First-principles data

We ran optB88-vdW//rev-vdW-DF2 on the reaction TiCpCl3* → TiCpCl2* + Cl* on Al-terminated γ-TiAl(110) precovered with 3.7 CH3CH(CH2)CH3 per nm² (lateral cell area: 1.37 nm²) (remark: the same calculation in rev-vdW-DF2 missed its lab check on clean surfaces' barriers; the barrier may be too high, as the path starts above the reactants' lowest state; the surface itself rearranges; the layer rearranges into a higher form than its reference, and a lower one may exist; may include a further rebuilding of the surface; it binds differently on the clean surface; the clean surface's value is doubtful) and found that its ΔE_a,app (covered − clean), with gas-phase reference states is 0.93 eV.
When an aluminum-for-zirconium substitution neighboring a tungsten-for-hafnium substitution in HfZrO4 (HZO) (Pc, monoclinic) (polar orthorhombic phase, Hf and Zr in alternate (001) planes, charge 0, spin 1/2, about C1 symmetry, nucleus: Hf with 7 O at 2.06 to 2.30 Å, 3.44 Å from the atom with the most spin) is calculated with r2SCAN on HSE06 geometries, the atomic spin population (Voronoi partitioning) is 0.004 electrons.
We ran r2SCAN+rVV10 with HSE06 band edges on Pd on Cd's site in wurtzite CdSe (P63mc) (remark: such peaks were too low in GaN) and found that its vertical emission energy for radiative electron capture by the +1 state is 0.89 eV.
When near-surface diffusion of atomic F into the Nb(110) slab (1.6 F atoms/nm², from the lowest-energy site within 2.15 Å below the surface to the lowest-energy site at a depth of 2.15–4.3 Å) is calculated with BEEF-vdW on rescaled rev-vdW-DF2 geometries (remark: not checked against measurements; a lower minimum on the outer side makes the barrier from there higher), the overall electronic energy barrier (w/o ZPVE) is 0.00 eV.
When CdTe (cadmium telluride) (F-43m, cubic) (under [110] uniaxial compressive stress) is calculated with r2SCAN meta-GGA, the d(Cd–Te) of the most stretched bond at compressive strain ε_c = 0% is 2.838 Å, the d(Cd–Te) of the most stretched bond at compressive strain ε_c = 0.8% is 2.834 Å, the d(Cd–Te) of the most stretched bond at compressive strain ε_c = 2% is 2.829 Å, the d(Cd–Te) of the most stretched bond at compressive strain ε_c = 4% is 2.821 Å, the d(Cd–Te) of the most stretched bond at compressive strain ε_c = 6% is 2.815 Å and the d(Cd–Te) of the most stretched bond at compressive strain ε_c = 8% is 2.811 Å.
When SiH2OC(CH3)(CHC(CH3)(O))* → acac* + SiH2* on Ru(10-11) (acac: acetylacetonate) is calculated with rev-vdW-DF2 (remark: not checked against measurements), the surface reaction energy ΔE, each adsorbate in its own cell is -0.70 eV.
When Zn2SnO4 (P4122) doped with Hf on 6.25% of the Sn sites (7.7×10²⁰ cm⁻³) (without spin-orbit coupling, periodic arrangement of neutral dopant atoms, undoped bulk r2SCAN cell dimensions) is calculated with TASK on r2SCAN geometries (remark: not checked against measurements), the host-band free-carrier density normalised to the dopant density is 0.00.
When a surface Ni atom (bonded to 6 Si, and to Ru of the adsorbate; 1.3 Å below the adsorbate-free surface's top heavy atom) beside intact adsorbed RuCp2 on pristine NiSi(010) in the Pnma setting with b as the smallest lattice parameter (surface concentration Γ = 0.89 nm⁻²) is calculated with RPBE ΔSCF on r2SCAN+rVV10 geometries (remark: its lab check passed, but had no case like this; the thin slab distorts; the surface is metastable, as it has a lower form; partly dissociated, with a bond stretched by over 18%), the ΔBE(Ni 2p3/2) vs. the substrate peak is -0.35 eV.